Simulation summary

PbSn$_2$NiSr [Imm2] was studied in OFR2, where its density of states N(E) averaged over approximately E$_F$ ± 0.4 eV equals 0.385 states/eV per atom.

Within r²SCAN+rVV10+SOC, Zr substituting for Ca in Ca2RuZn3 [R-3m] (1 in 8) is found to have a density of states N(E) averaged over approximately E$_F$ ± 0.4 eV of 0.504 states/eV per atom.

Ta$_{Sn}^{0}$ in SnV$_3$Ta$_2$ [P6$_3$/mmc] (36 atoms per supercell) was studied in r²SCAN, where its density of states N(E) averaged over approximately E$_F$ ± 0.4 eV equals 0.960 states/eV per atom.

Within LDA, TaMnCo2 [Fm-3m] is found to have a density of states N(E) averaged over approximately E$_F$ ± 0.4 eV of 1.024 states/eV per atom, a spin polarization P close to the Fermi level of -8.42 % and a maximum local spin moment of 3.175 μ_B.

Within HSE06, Hg$_{Mg}$ in Rh$_2$MgSi [P4/mmm] (sublattice concentration 1/8) is found to have a density of states N(E) averaged over approximately E$_F$ ± 0.4 eV of 0.223 states/eV per atom.

O$_{i}^{0}$ in NbSrO$_3$ [I4/mcm] (30 atoms per supercell) was studied in HSE06, where its density of states N(E) averaged over approximately E$_F$ ± 0.4 eV equals 0.202 states/eV per atom.

Within AM05, Ni$_3$Si [Pm$\bar{3}$m] is found to have a density of states N(E) averaged over approximately E$_F$ ± 0.4 eV of 0.627 states/eV per atom.

NiAl3 [Pnma] was studied in HISS, where its density of states N(E) averaged over approximately E$_F$ ± 0.4 eV equals 0.218 states/eV per atom.